DFT results

HISS run on CuInS2 (copper indium sulfide), film, in (010) orientation,, thickness ≈ 8 Å, indices referred to the ordered cell, Se substituted for the outermost S finished: E_vac − E_VBM = 6.24 eV
r2SCAN0 run on orthorhombic MgAg2GeS4 (space group Pmn21), substitutional silicon on the germanium site (Si_Ge), on 1 of 4 sublattice sites finished: theoretical largest spacing between adjacent energy levels near the Fermi level = 3.392 eV, theoretical E_gap (HOMO-LUMO) = 3.392 eV
HSE06+D3(BJ) run on SbTeCl (space group P3m1), sheet, 1 layer finished: theoretical Eg = 2.17 eV
PBEsol run on tetragonal Ir2PdSi2 (space group P4/mbm) finished: N(E) within ~0.2 eV of EF = 0.335 states/eV per atom, Hill-averaged shear modulus GH = 79.57 GPa, Young's modulus E in the Hill approximation = 216.6 GPa, C11 = 351.9 GPa, C12 = 254.7 GPa, C13 = 154.1 GPa
PBEsol run on monoclinic CuZnHgBSe4 (space group C2) (remark: doubtful: the cell and its end members may not have kept one structure) finished: E_mix (ref. CuHg2BSe4 and CuZn2BSe4, both I-4) = -11.34 meV per atom
PBEsol run on tetragonal Ni8Cu (space group I4/mmm) finished: vt (polycrystal) = 3.239 km s⁻¹, Debye temperature from elastic constants = 492.7 K
PBEsol run on LuInO3 (space group Pnma), (001) surface, 10.8 Å film finished: specific surface energy = 1.43 J/m2
PBEsol run on monoclinic Cs3RbHg2Sn2 (space group Pm), neutral rubidium monovacancy (V_Rb), 32 atoms/cell finished: mean outward relaxation of the nearest neighbours around the defect = -0.043 Å, max. displacement of host atoms = 0.724 Å
PBEsol+U run on monoclinic K2P2O5F2 (space group C2/c), neutral potassium monovacancy (V_K), 44 atoms/cell finished: cell spin magnetic moment = 1 μ_B, maximum local spin moment = 0.121 μ_B
PBEsol run on (110) tetragonal MnAuAg surface (space group I4mm), film 11.7 angstroms in thickness finished: specific surface energy = 1.24 J/m2
LDA run on Ba2CuO3 (space group Immm), N substituting for O (next to 2 Cu), 1 in 15 (remark: doubtful: it includes the strain energy of another functional's geometry) finished: ΔE_sub = 4.17 eV
r2SCAN run on trigonal InAl5As3Sb3 (space group P3m1), substitutional silicon on the indium site (Si_In), on 1 of 4 sublattice sites finished: ΔE_sub = 1.62 eV
r2SCAN run on trigonal CoS (cobalt(II) sulfide) (space group P-3m1), substitutional bismuth on the cobalt site (Bi_Co), on 1 of 18 sublattice sites (remark: doubtful: two programs disagree under PBEsol) finished: cell spin magnetic moment = 28.3 μ_B
MACE-MPA-0 (machine-learned potential) run on monoclinic Ba2Hf3O8 (space group C2/m), substitutional sulfur on the oxygen site (S_O) (site 1 of 3), on 1 of 16 sublattice sites finished: ΔE_sub = 3.15 eV
sX-LDA run on RaCd2P2 (space group I4/mmm), (101) surface, 12.2 Å film finished: theoretical Eg^dir = 0.824 eV
r2SCAN run on monoclinic CaMg8Al4 (space group C2/m), neutral magnesium monovacancy (V_Mg) (12-fold site), 26 atoms/cell finished: mean outward relaxation of the nearest neighbours around the defect = -0.040 Å, max. displacement of host atoms = 0.201 Å